DFT results

initially bare amorphous HfO2, then modified (added HF: 10.0 per nm²), recoil ejection of HF from the surface, kick along the outward normal to the group HF as a whole, which has 1 F-Hf bond to the surface and whose F lies 1.84 Å below the highest atom, 1.19 nm² cell at 0 K | r2SCAN+rVV10 on r2SCAN geometries (remark: not checked against measurements; a learned potential made the glass) | frozen-atom removal energy (to take neutral HF far away with every atom frozen): 1.77 eV